Calculated properties

| compound | symmetry | case | theory | remark | result |
|---|---|---|---|---|---|
| Zr₃GaN | Cmcm | point defect O_N, substitution level 1/6 | DFT-LDA | - | density of states within about 0.4 eV of the Fermi level 0.607 states/eV per atom |
| Mo₃Al₈ | C2/m | point defect Au_Mo (11-fold site), 11.1% Au substitution | r2SCAN+SOC | - | density of states within about 0.4 eV of the Fermi level 0.251 states/eV per atom |
| LaPd₆Cu₆ | C2/m | point defect Vac_Pd× (site 2 of 3), cell size N_atoms = 26 | DFT (r2SCAN) | - | density of states within about 0.4 eV of the Fermi level 0.307 states/eV per atom |
| TiRh₄Zn₂Ga | P4/mmm | point defect Zn_Ga×, cell size N_atoms = 32 | r2SCAN+SOC | - | density of states within about 0.4 eV of the Fermi level 0.264 states/eV per atom |
| La3YPt8 | Cm | Ca substituting for La (next to 4 La and 12 Pt), 1 in 9 | r2SCAN+SOC | doubtful: the average over energy may be far from the value at the Fermi level itself, and can even change the other way | density of states within about 0.4 eV of the Fermi level 0.494 states/eV per atom |
| Ti₂IrRh₉ | P4/mmm | - | DFT (r2SCAN) | - | density of states within about 0.4 eV of the Fermi level 0.852 states/eV per atom |
| WMoGeSi3 | Cmcm | - | OFR2 | - | density of states within about 0.4 eV of the Fermi level 0.138 states/eV per atom |
| θ-tantalum mononitride | P6̄m2 | - | optB88-vdW | - | density of states within about 0.4 eV of the Fermi level 0.052 states/eV per atom |
| LaRuGeSi₂ | I4mm | point defect Sr_La, substitution level 1/9 | DFT (PBEsol) | - | density of states within about 0.4 eV of the Fermi level 0.379 states/eV per atom |
| RbMnP | P4/nmm | point defect Vac_P×, cell size N_atoms = 24 | DFT (r2SCAN) | - | density of states within about 0.4 eV of the Fermi level 0.639 states/eV per atom; spin polarisation near the Fermi level -12.90 %; net spin moment of the cell 19.61 μB; largest spin moment on one atom 2.963 μB |
| Y₄SnN₂S | P6̄m2 | point defect Se_S, substitution level 1/4 | SOGGA | - | density of states within about 0.4 eV of the Fermi level 0.331 states/eV per atom |
| MnNiZn3Cd3 | Amm2 | - | rev-vdW-DF2 | - | density of states within about 0.4 eV of the Fermi level 0.429 states/eV per atom; spin polarisation near the Fermi level -18.72 %; largest spin moment on one atom 3.198 μB |
| Pt₅Zn₆ | Immm | point defect Oᵢ×, cell size N_atoms = 33 | DFT (r2SCAN) | - | density of states within about 0.4 eV of the Fermi level 0.238 states/eV per atom |
| BaCa2Mg | C2/m | - | hybrid DFT (HSE06) | - | density of states within about 0.4 eV of the Fermi level 0.919 states/eV per atom |
| ordered In₀.₇₅Ga₀.₂₅P₀.₂₅Sb₀.₇₅ | R3m | point defect Vac_Sb× (next to 1 Ga and 3 In), cell size N_atoms = 32 | DFT (PBEsol) | - | density of states within about 0.4 eV of the Fermi level 0.177 states/eV per atom |
| Sr₂YRh₄Sb₃ | P4̄m2 | point defect Vac_Sr×, cell size N_atoms = 30 | hybrid DFT (HSE06) | doubtful: the average over energy may be far from the value at the Fermi level itself, and can even change the other way | density of states within about 0.4 eV of the Fermi level 0.484 states/eV per atom |
| SnSTe | I4₁md | point defect As_Te, substitution level 1/8 | r2SCAN-L | - | density of states within about 0.4 eV of the Fermi level 0.323 states/eV per atom |
| Pd₃NiSi₄ | Pm | point defect Zn_Si (site 2 of 4), substitution level 1/16 | DFT (r2SCAN) | - | density of states within about 0.4 eV of the Fermi level 0.258 states/eV per atom |
| Ag9Ga2Sn16 | Cm | close pair | r2SCAN+SOC | - | density of states within about 0.4 eV of the Fermi level 0.376 states/eV per atom |
| PtSTe | Pm | - | rev-vdW-DF2 | - | density of states within about 0.4 eV of the Fermi level 0.328 states/eV per atom |
| KLiHgF₆ | P312 | - | DFT-LDA | doubtful: the average over energy may be far from the value at the Fermi level itself, and can even change the other way | density of states within about 0.4 eV of the Fermi level 0.609 states/eV per atom |
| Au6InBi5 | R32 | - | vdW-DF-cx | - | density of states within about 0.4 eV of the Fermi level 0.410 states/eV per atom |
| ScPt9Sn2 | P4/mmm | In substituting for Sn, 1 in 4 | r2SCAN+SOC | - | density of states within about 0.4 eV of the Fermi level 0.492 states/eV per atom |
| RuRh7 | Fm-3m | - | BLYP | - | density of states within about 0.4 eV of the Fermi level 1.349 states/eV per atom |
| Pd₂Au₂AgCu₂ | C2/m | point defect Vac_Au×, cell size N_atoms = 28 | MS0 | - | density of states within about 0.4 eV of the Fermi level 0.354 states/eV per atom |
| Mo₅Sb₄ | I4/m | point defect Si_Sb, substitution level 1/12 | r2SCAN+rVV10+SOC | - | density of states within about 0.4 eV of the Fermi level 0.544 states/eV per atom |
| RuNi₇ | Fm3̄m | point defect Co_Ru, substitution level 1/4 | r2SCAN+rVV10 | - | density of states within about 0.4 eV of the Fermi level 1.075 states/eV per atom; spin polarisation near the Fermi level -66.67 %; net spin moment of the cell 28.25 μB; largest spin moment on one atom 1.993 μB |
| Pt3Al | P4/mbm | Rh substituting for Pt (site 3 of 3), 1 in 24 | DFT-LDA | - | density of states within about 0.4 eV of the Fermi level 0.577 states/eV per atom |
| HfNbTi₂O₈ | Pmm2 | - | DFT (PBEsol) | - | density of states within about 0.4 eV of the Fermi level 0.331 states/eV per atom |
| MgPd₄As₂ | P1 | point defect Vac_Mg× (12-fold site), cell size N_atoms = 28 | DFT (r2SCAN) | - | density of states within about 0.4 eV of the Fermi level 0.393 states/eV per atom |
| In₇As₂Sb₅ | C2/m | point defect Ge_As, substitution level 1/6 | DFT (r2SCAN) | - | density of states within about 0.4 eV of the Fermi level 0.517 states/eV per atom |
| Y₈Te | P6̄2m | point defect Lu_Y (12-fold site), substitution level 1/24 | DFT (r2SCAN) | - | density of states within about 0.4 eV of the Fermi level 1.117 states/eV per atom |